Within r2SCAN on HSE06 geometries, B on Si's site in α-quartz SiO2 [P3221] (charge 0, spin 1/2, about C1 symmetry, nucleus: Si with 4 O at 1.60 to 1.66 Å, 1.66 Å from the atom with the most spin) is found to have a net spin on the atom (in its Voronoi cell) of -0.006 electrons.
Within PBEsol on HSE06 geometries, interstitial Y in diamond cubic Si [Fd-3m] (charge 0, spin 3/2, about Td symmetry, nucleus: Si with 4 Si at 2.35 Å, 9.73 Å from the atom with the most spin, mean of 12 alike) (remark: the ground state is unsure; probably depends on the cell's size) is found to have a net spin on the atom (in its Voronoi cell) of 0.005 electrons.
Within PBEsol on HSE06 geometries, B_Hf in monoclinic hafnium dioxide [P21/c] (charge +1, spin 1, about C1 symmetry, nucleus: Hf with 7 O at 2.03 to 2.20 Å, 4.39 Å from the atom with the most spin) (remark: a lower, rearranged state exists) is found to have a net spin on the atom (in its Voronoi cell) of -0.011 electrons.
Au_Si in beta-silicon nitride [P63/m] (charge -2, spin 1/2, about C1 symmetry, nucleus: Au with 4 N at 2.04 to 2.16 Å, part of the defect and with the most spin) was studied in DD-PBE0 on HSE06 geometries, where its net spin on the atom (in its Voronoi cell) equals 0.483 electrons.
Within r2SCAN on HSE06 geometries, Co_Si in 4H-silicon carbide (4H polytype, charge 0, spin 1/2, on the hexagonal site of Si, about Cs symmetry, nucleus: Co with 4 C at 1.92 to 1.96 Å, part of the defect and with the most spin) (remark: may be spin-contaminated) is found to have a net spin on the atom (in its Voronoi cell) of 0.862 electrons.
Cu_Zr in monoclinic zirconium oxide (charge -2, spin 1/2, about C1 symmetry, nucleus: Zr with 7 O at 1.99 to 2.29 Å, 3.75 Å from the atom with the most spin) was studied in PBEsol on HSE06 geometries, where its net spin on the atom (in its Voronoi cell) equals 0.009 electrons.
Fe on In's site in bixbyite In2O3 [Ia-3] (charge 0, spin 5/2, on the In site with 6 O at a mean 2.19 Å, about C2 symmetry, nucleus: In with 6 O at 2.13 to 2.24 Å, 3.83 Å from the atom with the most spin, mean of 2 alike) was studied in r2SCAN on HSE06 geometries, where its net spin on the atom (in its Voronoi cell) equals 0.004 electrons.
Within PBEsol on HSE06 geometries, Si_i in zinc blende Si0.5Ge0.5 [F-43m] (an ordered alloy, charge +1, spin 1/2, about C1 symmetry, nucleus: Si with 5 Ge at 2.37 to 2.69 Å, 4.88 Å from the atom with the most spin) (remark: this charge is never the stable one; sensitive to the k-mesh) is found to have a net spin on the atom (in its Voronoi cell) of 0.030 electrons.